Simulation summary

| Compound | Case | Theory | Remark | Result |
|---|---|---|---|---|
| bare tungsten(110) | reaction AlMe3 → AlMe2* + Me* (AlMe3 = trimethylaluminium) at a full inhibitor layer of aniline (bound by aniline → C6H6N* + ½ H2; 2.0 per nm²), 1.48 nm² periodic slab, gas held at 10 Pa | transition-state theory on optB88-vdW//r²SCAN+rVV10 | not checked against measurements; the product can fall back, so it assumes a further step that takes 1 s; with estimated vibrations | log10 of the net rate per site in s⁻¹ at 150 °C, for this reaction in the absence of competing ones 1.3; log10 of the net rate per site in s⁻¹ at 250 °C, for this reaction in the absence of competing ones -1.8; log10 of the net rate per site in s⁻¹ at 350 °C, for this reaction in the absence of competing ones -3.9 |
| a-Al2O3 with a surface OH coverage of 7.2 per nm² | reaction C4H11O3Si* + H* → Si(nBu)(OH)3 at a full inhibitor layer of butyltrihydroxysilane (bound by Si(nBu)(OH)3 + OH* → SiC4H11O3* + H2O; 3.6 per nm²), surface cell area 1.11 nm² | transition-state theory on optB88-vdW//r²SCAN+rVV10 | r2SCAN+rVV10 missed its lab check on layers' densities and losses; one patch of a glass that a learned potential made; the slab has a lower form; with estimated vibrations | log10 of the net rate per site in s⁻¹ at 150 °C, for this reaction in the absence of competing ones -15.7; log10 of the net rate per site in s⁻¹ at 250 °C, for this reaction in the absence of competing ones -9.0; log10 of the net rate per site in s⁻¹ at 350 °C, for this reaction in the absence of competing ones -4.5; log10 of the net rate per site in s⁻¹ at 450 °C, for this reaction in the absence of competing ones -1.3 |
| a-SiO2 with a surface OH coverage of 4.1 per nm² | reaction O-H* + InCp → O-In* + CpH (InCp = (cyclopentadienyl)indium) at a full inhibitor layer of (dimethylamino)trimethylsilane (bound by SiMe3(NMe2) + H* → SiC3H9* + C2H7N; 2.8 per nm²), 1.45 nm² periodic slab, gas held at 10 Pa | transition-state theory on r²SCAN+rVV10 | not checked against measurements; one patch of a glass that a learned potential made; the slab has a lower form; with estimated vibrations | log10 of the net rate per site in s⁻¹ at 150 °C, for this reaction in the absence of competing ones -11.6; log10 of the net rate per site in s⁻¹ at 250 °C, for this reaction in the absence of competing ones -9.2; log10 of the net rate per site in s⁻¹ at 350 °C, for this reaction in the absence of competing ones -7.5 |
| bare TiN(100) | reaction Mo(MeCp)(CO)2(NO) → O* + C8H7MoNO2* (Mo(MeCp)(CO)2(NO) = dicarbonyl(methylcyclopentadienyl)(nitrosyl)molybdenum) at a full inhibitor layer of butanethiol (bound by BuSH → C4H9S* + ½ H2; 5.6 per nm²), less one molecule per cell,, 1.78 nm² cell, gas at 10 Pa | transition-state theory on r²SCAN+rVV10 | not checked against measurements; an unconfirmed saddle; the product can fall back, so it assumes a further step that takes 1 s; the reference layer relaxed to a lower form; with estimated vibrations | log10 of the net rate per site in s⁻¹ at 150 °C, for this reaction in the absence of competing ones -18.8; log10 of the net rate per site in s⁻¹ at 250 °C, for this reaction in the absence of competing ones -16.1; log10 of the net rate per site in s⁻¹ at 350 °C, for this reaction in the absence of competing ones -15.8 |
| a-HfO2 with a surface OH coverage of 6.7 per nm² | reaction OH* + benzotriazole → C6H4N3* + H2O, 1.19 nm² periodic slab, gas held at 10 Pa | transition-state theory on r²SCAN+rVV10 | this method missed its lab check on sticking probabilities; a lower path may exist; one patch of a glass that a learned potential made; other bonds change too; the product can fall back, so it assumes a further step that takes 1 s | log10 of the net rate per site in s⁻¹ at 150 °C, for this reaction in the absence of competing ones -3.4; log10 of the net rate per site in s⁻¹ at 250 °C, for this reaction in the absence of competing ones -2.8; log10 of the net rate per site in s⁻¹ at 350 °C, for this reaction in the absence of competing ones -2.3; log10 of the net rate per site in s⁻¹ at 450 °C, for this reaction in the absence of competing ones -1.6 |
| bare Ru(0001) | reaction HfI4 → HfI3* + I* at a full inhibitor layer of (dimethylamino)trimethylsilane (bound by SiMe3(NMe2) → SiC5H14N* + ½ H2; 1.9 per nm²), 1.57 nm² cell, gas at 10 Pa | transition-state theory on optB88-vdW//r²SCAN+rVV10 | not checked against measurements; from a constrained structure, not a true saddle; other bonds change too; the inhibitors move aside, over an unknown barrier; the top may be a constrained point on the way into the layer; with estimated vibrations | log10 of the net rate per site in s⁻¹ at 150 °C, for this reaction in the absence of competing ones 3.4; log10 of the net rate per site in s⁻¹ at 250 °C, for this reaction in the absence of competing ones 2.6; log10 of the net rate per site in s⁻¹ at 350 °C, for this reaction in the absence of competing ones 2.1 |
| amorphous Si3N4 film surface with NH2 and NH site densities of 4.3 and 4.3 nm⁻², respectively | reaction Ru(dmbd)(CO)3 → RuC9H10O3(NH2)* (in which the surface's Si-N bond parts, with what it took from the surface in brackets; Ru(dmbd)(CO)3 = tricarbonyl(2,3-dimethylbutadiene)ruthenium) at a full inhibitor layer of butanal (bound by butanal → C4H8O*; 0.9 per nm²), 1.16 nm² periodic slab, gas held at 10 Pa | transition-state theory on ωB97M-V//r²SCAN+rVV10 | not checked against measurements; its edge-sharing tetrahedra may be unusually reactive; one patch of a glass that a learned potential made; the product can fall back, so it assumes a further step that takes 1 s; the slab has a lower form; with estimated vibrations | log10 of the net rate per site in s⁻¹ at 150 °C, for this reaction in the absence of competing ones -20.3; log10 of the net rate per site in s⁻¹ at 250 °C, for this reaction in the absence of competing ones -19.6; log10 of the net rate per site in s⁻¹ at 350 °C, for this reaction in the absence of competing ones -19.0 |
| bare copper(111) | reaction [C2H5O]* + MoO2Cl2 → Cl* + [C2H5O]MoO2Cl at a full inhibitor layer of ethanol (bound by EtOH → C2H5O* + ½ H2; 4.7 per nm²), 1.48 nm² periodic slab, gas held at 10 Pa | transition-state theory on rev-vdW-DF2//r²SCAN+rVV10 | not checked against measurements; a higher saddle may lie on the way; with estimated vibrations | log10 of the net rate per site in s⁻¹ at 250 °C, for this reaction in the absence of competing ones 4.2; log10 of the net rate per site in s⁻¹ at 400 °C, for this reaction in the absence of competing ones 4.0; log10 of the net rate per site in s⁻¹ at 550 °C, for this reaction in the absence of competing ones 3.6 |